Calculated properties

We ran PBEsol on Ir2MgAl (space group P4/mmm) and found that its elastic Debye temperature is 401.1 K.

When Pd2PtSe6 (space group R-3, No. 148) is calculated with HSE12, the calculated band gap is 0.00 eV.

When TaNbMoAu (space group F-43m, No. 216) is calculated with MACE-MPA-0 (machine-learned potential), the lowest optical phonon at the zone centre (negative if imaginary) is 123.4 cm⁻¹.

When MnPd2PtO6 (space group Cmmm, No. 65) (+1.5% (001) biaxial strain) is calculated with PBEsol, the magnetic moment is 0.33 μB per atom.